First-principles data

At the vdW-DF2 level, a neutral Zr-on-Nb antisite in ZrNbN2 [P63mc] (32-atom cell, from the pure elements) shows a defect formation energy of -1.50 eV.